Task: estimate the optB88-vdW on rev-vdW-DF2 geometries result for an ordered monolayer of the amine C4H11N (R-NH2 → RNH2*, R = butyl) on bare (100) surface of ZrN (4.77 molecules per nm², 1 per cell) (remark: this kind of calculation missed its lab check; such changes were mostly too negative; noisy by about 0.05 eV; its size may be too small, as electrons can leak through the layer).
Answer: work function difference (coated minus uncoated) -1.04 eV

Q: What does BEEF-vdW on rev-vdW-DF2 geometries give for an ordered monolayer of the carboxylic acid C12H25NO2 (R-COOH → RCOO* + ½ H2, R = 11-aminoundecyl) on bare (111)-oriented silver surface (4.63 molecules per nm², 1 per cell) (remark: this kind of calculation missed its lab check; such changes were mostly too negative)?
A: The work function difference (coated minus uncoated) is -0.22 eV.